Computed values

According to transition-state theory on r2SCAN+rVV10 (no better than guessing on published processes), the initial uptake of tricarbonyl(trimethylenemethane)ruthenium after the inhibitor bis(dimethylamino)dimethylsilane (100 Pa; a layer with a one-molecule gap in each cell wherever it stays, which leaves SiOCH with none) on disordered RuO2 layer on Ru(0001), with 3.8 OH per nm² (a model of ruthenium's native oxide) versus methylated amorphous SiO2 (a model of SiOCH), with 2.8 Si-CH3 and 1.4 OH per nm² (precursor supplied at 10 Pa) (remark: this method missed its lab check on sticking probabilities; first steps on ideal surfaces, not a film's selectivity; one patch of a glass that a learned potential made; the limits are for a further step that takes 1 s or no time; the slab may have a lower form; this approach missed its lab check on selectivity; uptake on SiOCH may be too low; uptake on oxidised Ru is rough) has a lower limit of the base-10 logarithm of the rate of uptake on oxidised Ru relative to that on SiOCH at 250 °C of 1.5, a lower limit of the base-10 logarithm of the rate of uptake on oxidised Ru relative to that on SiOCH at 350 °C of -0.9, an upper bound of the log10 uptake-rate ratio of oxidised Ru to SiOCH at 250 °C of 5.2 and an upper bound of the log10 uptake-rate ratio of oxidised Ru to SiOCH at 350 °C of 6.4.